Task: estimate the DFT (r2SCAN) result for Y₃Rh₄In₄ (Immm).
Answer: N_4d(EF) of Y in states/(eV·Y atom) 0.56, N_4d(EF) of Rh in states/(eV·Rh atom) 0.41, N_5s(EF) of In in states/(eV·In atom) 0.053 and N_5p(EF) of In in states/(eV·In atom) 0.35

Q: What does DFT (r2SCAN) give for BaPd₆In₆ (Immm)?
A: The N_5d(EF) of Ba in states/(eV·Ba atom) is 0.62, the N_4d(EF) of Pd in states/(eV·Pd atom) is 0.30, the N_5s(EF) of In in states/(eV·In atom) is 0.064 and the N_5p(EF) of In in states/(eV·In atom) is 0.49.

Task: estimate the DFT (r2SCAN) result for Ti₅ZnAl₂ (I4/mmm).
Answer: N_3d(EF) of Ti in states/(eV·Ti atom) 1.29, N_3d(EF) of Zn in states/(eV·Zn atom) 0.024 and N_3p(EF) of Al in states/(eV·Al atom) 0.22

Q: What does DFT (r2SCAN) give for Sc₂Pt₂Al₃Ge (Cm)?
A: The N_3d(EF) of Sc in states/(eV·Sc atom) is 0.45, the N_5d(EF) of Pt in states/(eV·Pt atom) is 0.10, the N_3p(EF) of Al in states/(eV·Al atom) is 0.15, the N_4s(EF) of Ge in states/(eV·Ge atom) is 0.017 and the N_4p(EF) of Ge in states/(eV·Ge atom) is 0.14.